DFT results

Within rev-vdW-DF2, an ordered monolayer of the carboxylic acid C12H24O3 (R-COOH → RCOO* + ½ H2, R = 11-hydroxyundecyl) on clean Ni(111) single-crystal surface (packing density 5.5 molecules/nm², 2 per supercell) (remark: this kind of calculation missed its lab check; such changes were mostly too negative) is found to have a work function shift relative to the uncoated surface of -1.70 eV.
Within r2SCAN on HSE06 geometries, Mn on La's site in hexagonal La2O3 in P-3m1 (charge -1, spin 5/2, about C3v symmetry, nucleus: La with 7 O at 2.35 to 2.81 Å, 5.52 Å from the atom with the most spin) is found to have an integrated spin magnetization in the atom's Voronoi volume of 0.003 electrons.
a shorted capacitor of wurtzite Al0.67Sc0.33N (0001) between Ti-ended TiN(111) electrodes (8 cation planes thick, ordered alloy with zigzag chains of the rarer cation, rock-salt TiN strained to fit the film, single domain, with Y in place of all the outermost cations at its top interface, polarized toward the top interface) was studied in r2SCAN+rVV10 (remark: not checked against measurements; the electrode is strained by up to 5.6%; an interface reacted), where its out-of-plane internal field E_int in the film (positive if parallel to the polarization) equals 1.7 MV/cm.
SiH(NMe2)3 adsorbed on bare wurtzite ZnO(10-10) (coverage 0.75 per nm², reacted: split into SiC6H18N3 (on O and Zn) and H (on Zn), 1 Si-H bond opened) was studied in rev-vdW-DF2//r2SCAN+rVV10 (remark: not checked against measurements; other products may be lower), where its energy of reactive adsorption from the gas phase, negative for exothermic adsorption equals -2.39 eV.
Within HSE06, Mo replacing In adjacent to F in an interstitial position in bixbyite In₂O₃ in Ia3̄ (charge 0, spin 1, on the In site with 6 O at a mean 2.19 Å, about C1 symmetry, nucleus: In with 6 O at 2.11 to 2.21 Å, 3.41 Å from the atom with the most spin) (remark: the isotropic part lacks core polarization) is found to have an indium-115 isotropic HFC constant of 73.0 MHz and a b(¹¹⁵In) (A∥ = a + 2b) of 0.94 MHz.
Within LAK on r2SCAN geometries, an O atom (bonded to 1 In, 1 Ga and 2 Zn; 2.74 Å from the defect) at an O vacancy (charge 0; the missing O was bonded to 2 In, 1 Ga and 1 Zn; nearest metals Zn at 1.5 Å, Ga at 1.6 Å, In at 2.7 Å, In at 2.7 Å and Zn at 3.2 Å) in amorphous 2:1:2 indium-gallium-zinc oxide (remark: such values missed their lab check; a learned potential made the glass) is found to have a C_Q(¹⁷O) of -4.02 MHz.
Within LAK with a full core hole on r2SCAN geometries, an O atom (neighbours Ga at 1.84 Å (which has 4 O), In at 2.02 Å (6 O), In at 2.10 Å (6 O); 2.98 Å from the defect) at an O vacancy (charge 0; the missing O was bonded to 2 Ga and 1 Zn; nearest metals Ga at 1.5 Å, Ga at 1.7 Å, Zn at 2.1 Å, Ga at 3.2 Å and In at 3.5 Å) in amorphous 10:1:1 indium-gallium-zinc oxide (remark: such values missed their lab check; a learned potential made the glass; it may ionize in a larger cell) is found to have an O K-edge absorption onset shift relative to the same atom without the defect of -0.39 eV and an O K-edge absorption centroid shift relative to the same atom without the defect of 0.42 eV.
La migration by the vacancy mechanism in NbC in Fm-3m (on Nb's site, paired with a vacancy of Nb) was studied in optB86b-vdW on r2SCAN geometries (remark: the same calculation in r2SCAN missed its lab check; may not be converged with the cell's size; an upper bound), where its activation energy of diffusion at a fixed vacancy concentration equals 3.79 eV.
Within RPBE//r2SCAN+rVV10, the reaction SiH2Cl2(g) + Cl* → H* + SiHCl3(g) (exchange with a surface group; the two bonds swap partners) at a surface Sn atom next to Ge on chlorine-covered germanium (001) 2×1 surface (slab model with a 2.56 nm² lateral cell) (remark: not checked against measurements) is found to have a precursor-state adsorption energy before reaction (negative = bound) of 0.41 eV, a reaction energy from separated reactants to separated products of -0.19 eV, a reaction energy excluding product desorption (separated reactants to adsorbed products) of 0.03 eV and an E_des (product) of -0.21 eV.
Within r2SCAN ΔSCF, a Zn atom (neighbours O at 1.91, 1.98 and 2.06 Å; H at 1.65 Å; nearest metal Zn at 2.69 Å; 1.65 Å from the defect) at an O vacancy holding one H (charge +1; as H on metal; the missing O was bonded to 1 In and 3 Zn; nearest metals Zn at 2.0 Å, Zn at 2.1 Å, In at 2.4 Å, Zn at 2.8 Å and Zn at 3.4 Å) in amorphous In-Zn mixed oxide with a molar In-to-Zn ratio of 1:3 (remark: not checked against measurements; a learned potential made the glass; without the cell's charged background, about 0.2 eV higher per unit of positive charge) is found to have a Zn 2p chemical shift in binding energy, referenced to the average of all Zn sites in the defect-free film of 0.50 eV.
Within r2SCAN-D4//ωB97X-D3(BJ), the reactant-complex minimum on the gas-phase potential energy surface for the protolysis AlH(CH₃)₂ + (CH₃)₃CNH₂ → Al((CH₃)₃CNH)(CH₃)₂ + H₂ (singlet spin state) (remark: not checked against measurements) is found to have a ΔH(298 K) relative to separated reactants of -119.0 kJ/mol.
A C atom (in C8H13Pt; bonded to 3 H and Pt; one of 2 alike) of the adsorbed product of the step Pt(MeCp)Me3 → Pt(MeCp)Me2* + Me* on bare Cu(111) (coverage 1.14 per nm²) was studied in r2SCAN ΔSCF on r2SCAN+rVV10 geometries (remark: its lab check passed, but had no case like this; the product may have lower forms), where its C 1s binding energy (referenced to the Fermi level, calibrated to one measured line) equals 283.89 eV.
Sc replacing Ti in TiSi₂ in Cmcm (element-rich limits at μ_i = μ_i(pure element) or where a vacancy formation energy reaches zero, other compounds neglected) was studied in PBEsol on r2SCAN geometries (remark: not checked against measurements), where its solution energy of Sc under Ti-rich conditions, relative to bulk Sc equals 0.21 eV and its solution energy of Sc under Si-rich conditions, relative to bulk Sc equals -1.80 eV.
An O atom (bonded to 2 In, 1 Ga and 1 Zn at 1.85 to 2.41 Å) in amorphous 2:1:3 indium-gallium-zinc oxide (undefected host, quenched structure no. 4) was studied in r2SCAN with semicore states (remark: such values missed their lab check; a learned potential made the glass), where its C_Q(¹⁷O) equals 2.65 MHz.
The reaction N-H* + N-Ga(NH2)2* → (N)2Ga(NH2)* + NH3 (condensation; following N-H* + GaMe3 → N-GaMe2* + CH4 and then N-GaMe2* + NH3 → N-GaMe(NH2)* + CH4 and then N-GaMe(NH2)* + NH3 → N-Ga(NH2)2* + CH4; the grafted Ga is bonded to one N and one NH2 of the surface) on AlN(101̄0) surface terminated by one NH₂ per top-layer Al and one H per top-layer N (slab model with a 0.93 nm² lateral cell) was studied in transition-state theory on RPBE//r2SCAN+rVV10 (remark: not checked against measurements; the products lie above the transition state), where its common logarithm of the reaction rate constant over the barrier (s⁻¹) at T = 100 °C equals 2.8, its common logarithm of the reaction rate constant over the barrier (s⁻¹) at T = 200 °C equals 4.8, its common logarithm of the reaction rate constant over the barrier (s⁻¹) at T = 300 °C equals 6.2 and its common logarithm of the reaction rate constant over the barrier (s⁻¹) at T = 400 °C equals 7.1.
Within r2SCAN, an O atom (bonded to 1 In, 1 Ga and 1 Zn; 3.21 Å from the defect) at interstitial H (charge +1; as a hydroxyl; nearest metals Ga at 2.3 Å, Zn at 2.3 Å, Zn at 2.7 Å, Ga at 2.8 Å and In at 3.0 Å) in low-density amorphous structure of InGaZnO₄ at 5.53 grams per cubic centimetre (remark: such values missed their lab check; a learned potential made the glass) is found to have a C_Q(¹⁷O) of -3.94 MHz and an asymmetry parameter of the nuclear quadrupole interaction of 0.75.
Rh(CH₂CHCH₂)(CO)₂_ads + H_ads → Rh(CO)₂_ads + CH₃CHCH₂_ads on mixed Al/Rh-terminated RhAl(110) pre-covered with 7.9 H per nm² (slab area 1.01 × 10⁻¹⁴ cm² per cell) was studied in harmonic transition-state theory on optB88-vdW//rev-vdW-DF2 (remark: the same calculation in rev-vdW-DF2 missed its lab check on clean surfaces' barriers; the barrier may be too low, as DFT didn't follow the whole path; DFT didn't follow the whole path; may be too fast, as any rise to the separated fragments isn't counted), where its log10 of the forward rate coefficient in s⁻¹ per surface site at 200 °C, for unit coverages of the reactants equals 4.8, its log10 of the forward rate coefficient in s⁻¹ per surface site at 300 °C, for unit coverages of the reactants equals 6.2 and its log10 of the forward rate coefficient in s⁻¹ per surface site at 400 °C, for unit coverages of the reactants equals 7.2.
Within r2SCAN, TaAl₃ in I4/mmm (D0_22 structure, biaxial tension in (110) with ε₁₁ = ε₂₂, σ₃₃ = 0 along the plane normal) (remark: past the first instability in r2SCAN) is found to have a minimum phonon frequency over q-points commensurate with a small supercell at a biaxial strain of 14% (excluding acoustic modes at Γ, imaginary given as negative) of -0.92 THz.
Zr on Hf's site next to a vacancy of O in HfO2 in Pca21 (charge +1, spin 1/2, on the O site with 3 Hf at a mean 2.10 Å, about C1 symmetry, nucleus: Hf with 6 O at 2.01 to 2.22 Å, 3.92 Å from the atom with the most spin) was studied in HSE06 (remark: the electron may be partly the host's own), where its integrated spin magnetization in the atom's Voronoi volume equals 0.139 electrons, its PAW-sphere s spin population of the atom equals 0.002 electrons, its integrated p spin density inside the atomic PAW sphere equals 0.004 electrons and its N_d↑ − N_d↓ in the atom's PAW sphere equals 0.045 electrons.
Within r2SCAN+rVV10, a 3-atom Pd cluster on Al(111) (lowest form found, unreacted with the surface) (remark: this method missed its lab check) is found to have a cluster binding energy per atom vs. separated adatoms on the surface (positive = bound) of 0.16 eV, an energy to remove one atom from the cluster as an isolated adatom of 0.30 eV and a cohesive energy per atom of the adsorbed cluster, including its bonding to the surface, vs. free atoms (positive = bound) of 4.74 eV.
Within HSE06 on r2SCAN geometries, an O atom (bonded to 1 Ga and 3 Zn; 3.02 Å from the defect) at an O vacancy holding one H (charge +1; as H on metal; the missing O was bonded to 1 Ga and 2 Zn; nearest metals Ga at 1.7 Å, Zn at 1.9 Å, Zn at 2.1 Å, Ga at 3.2 Å and Zn at 3.2 Å) in amorphous Ga-Zn mixed oxide with a molar Ga-to-Zn ratio of 1:5 (remark: such values missed their lab check; a learned potential made the glass) is found to have a C_Q(¹⁷O) of 3.31 MHz.
the SiHCl₃* → SiHCl₂* + Cl* step on Si-terminated NiSi₂(111) at a PF₃ precoverage of 1.7 nm⁻² (slab area 1.15 × 10⁻¹⁴ cm² per cell) was studied in harmonic transition-state theory on r2SCAN+rVV10//rev-vdW-DF2 (remark: the same calculation in rev-vdW-DF2 missed its lab check on clean surfaces' barriers; DFT didn't follow the whole path), where its decadic logarithm of the forward rate coefficient in s⁻¹ at 200 °C equals 6.3, its decadic logarithm of the forward rate coefficient in s⁻¹ at 300 °C equals 7.4, its decadic logarithm of the forward rate coefficient in s⁻¹ at 400 °C equals 8.1 and its log10 of the unblocked reaction probability per gas-surface encounter at 300 °C (no blocking by the layer) equals -5.1.
Ar interstitial migration in TiAl in P4/mmm (transport along [001], the axis of lowest mobility) was studied in PBEsol + harmonic transition-state theory on rescaled r2SCAN geometries and vibrations (remark: not checked against measurements; run without spin, though r2SCAN would give the crystal moments; most of the impurity would be trapped at vacancies, so a measured diffusivity would be lower; reaching this path from the most stable site may cost more), where its base-10 logarithm of the diffusivity D (m²/s) at 100 °C equals -24.4, its base-10 logarithm of the diffusivity D (m²/s) at 400 °C equals -16.2, its base-10 logarithm of the diffusivity D (m²/s) at 800 °C equals -12.4, its activation energy for diffusion from the Arrhenius slope at 400 °C equals 1.37 eV and its log10 of the diffusion pre-exponential factor D_0 (m²/s) at 400 °C equals -6.0.
Within r2SCAN, In₂O₃ (Ia-3) doped on In sites at an atomic ratio Ce/(Ce + In) = 6.25% (1.9×10²¹ cm⁻³) (dopants: neutral and periodic, site neighbors: 6 O, lattice: undoped r2SCAN, site symmetry: 2, SOC: off) (remark: not checked against measurements; another form is close in energy, and other methods may prefer it; dopant states pin the Fermi level, so the carrier count is an estimate) is found to have a net magnetic moment per dopant of 0.66 Bohr magnetons, a local magnetization on Ce of 0.61 Bohr magnetons and a magnetic moment on the atoms neighboring Ce of -0.04 Bohr magnetons.
Within ωB97X-D3(BJ), gaseous CoCl2(thf)⁺ (quintet, cation of: dichloro(tetrahydrofuran)cobalt) is found to have a Co–Cl distance (center to ligand) of 2.046 Å, a d(Co–O) of 1.886 Å, a chlorine–cobalt–chlorine angle of 126 degrees and an angle between the Co–Cl and Co–O bonds of 117 degrees.
Cl replacing O adjacent to F replacing O in monoclinic ZrO₂ (charge +1, spin 1/2, on the O site with 3 Zr at a mean 2.09 Å and the O site with 3 Zr at a mean 2.09 Å, about C1 symmetry, nucleus: F with 3 Zr at 2.17 to 2.30 Å, part of the defect, 2.3 Å from the atom with the most spin) was studied in PBEsol on HSE06 geometries, where its integrated spin magnetization in the atom's Voronoi volume equals 0.033 electrons.
Within r2SCAN+rVV10, one CH4 molecule in amorphous TiSi2O6 (at one cell's bottleneck, in a ring of 3 Ti, 4 Si and 7 O atoms, centred 2.17 Å from the nearest atom of the undisturbed glass, closest contact H to O 2.09 Å, at the transition state) (remark: a learned potential made the glass) is found to have an ω_harm of the guest (highest mode, fixed host) of 3320 cm^-1, a harmonic vibrational frequency of the guest's 2nd highest mode with the glass atoms frozen of 3250 cm^-1, a 3rd highest harmonic vibrational wavenumber of the guest in the rigid glass of 3200 cm^-1, a harmonic vibrational frequency of the guest's 4th highest mode with the glass atoms frozen of 3090 cm^-1, a harmonic vibrational frequency of the guest's 5th highest mode with the glass atoms frozen of 1580 cm^-1 and a harmonic vibrational frequency of the guest's 6th highest mode with the glass atoms frozen of 1570 cm^-1.
An ordered monolayer of the phosphonic acid C8H19O3P (R-PO(OH)2 → RPO3H* + H*, R = octyl, H* on a surface anion) on clean MgO(100) was studied in r2SCAN+rVV10 on rev-vdW-DF2 geometries (remark: not checked against measurements; a small difference, which magnifies errors; at one density or more, protons moved, so the layer isn't quite the equation's product; at one density or more, the molecules pull a cation off the surface, and may etch it), where its reaction energy per additional molecule as coverage goes from 3.79 to 4.55 nm⁻² (negative if favourable) equals -5.4 eV.
the gas-phase abstraction Pt(CH3)2(cod) + Br → Pt(cyclo[CH2CH2CHCHCH2CHCHCH])(CH3)2 + HBr (cod: 1,5-cyclooctadiene) was studied in ωB97M-V//ωB97X-D3(BJ), where its Eckart tunnelling factor κ at 100 °C for the highest TS equals 1, its Eckart tunnelling factor κ at 200 °C for the highest TS equals 1, its Eckart tunnelling factor κ at 300 °C for the highest TS equals 1 and its Eckart tunnelling factor κ at 400 °C for the highest TS equals 1.
The reaction O-H* + Zr(MeCp)2Me(OMe) → O-Zr(MeCp)2(OMe)* + CH4 (first ligand exchange) on hydroxylated α-Al2O3(0001), with 15.3 bridging OH per nm² (1.37 nm² cell) was studied in r2SCAN+rVV10 (remark: crowded by its periodic images), where its ZPVE correction to ΔE‡ referenced to the adsorbed reactants equals -0.11 eV and its zero-point energy of the transition state relative to that of the isolated reactants equals -0.09 eV.
Within r2SCAN, a single oxygen vacancy near the interface between (100)-oriented orthorhombic HfO₂ and the amorphous SiO₂ beneath it (a-SiO₂ side, 5.7 Å from interface 1, site with 2 Si nearest neighbors) (remark: one site in one model; includes a wider rearrangement of the stack; not converged with the cell's size; the same calculation in HSE06 missed its lab check) is found to have an ε(0/-2) − E_VBM (orthorhombic HfO₂) of 4.43 eV.
F transfer to the surface (RuF₅* → RuF₄* + F*) on the Al-terminated RuAl(100) slab with a preadsorbed Ru layer of 22.3 atoms nm⁻² (slab area 1.07 × 10⁻¹⁴ cm² per cell) was studied in optB88-vdW//rev-vdW-DF2 (remark: the same calculation in rev-vdW-DF2 missed its lab check on clean surfaces' barriers; the layer rearranges into a lower form than its reference; an adsorbed state may be short-lived; it may split as it lands; the layer has a lower arrangement that the search missed; counts from the reactant's rearranged layer; the layer is metastable; further bonds break past the saddle), where its activation barrier relative to the adsorbed reactant equals 0.83 eV.